CCSD(T)//ωB97X-D3(BJ) predicts that dissociative electron capture by gaseous Pt(CO)$_2$(NH$_3$) to form the Pt(CO)$_2$⁻ anion and neutral NH$_3$ (remark: not checked against measurements) has a thermochemical threshold at 0 K of -0.46 eV.